Simulation summary

1. interstitial H in amorphous InGaZnO4 (cooling rate of 270 × 10¹² K/s), mean over samples: HISS + transition-state theory with r2SCAN prefactors (remark: a learned potential made the glass; the activation energy is too high, to judge by measurements) activation energy of the defect's diffusivity (charge +1, 100 to 400 °C) 1.39 eV